DFT results

When Y7Ge (space group P63/mmc) is calculated with r2SCAN meta-GGA (remark: the magnetic order is undecided), the net magnetic moment is 0.18 μB/atom. When ZrInN (space group P-4m2) is calculated with r2SCAN meta-GGA, the theoretical band gap is 0.00 eV. When Cd2MnO4 (space group Pbam) is calculated with r²SCAN+U, the shear modulus is 58 GPa and the Young's modulus is 157 GPa. When ordered Mg0.5Cd0.5GeAsP (space group C2) is calculated with HSE06 hybrid DFT, the theoretical band gap is 1.68 eV.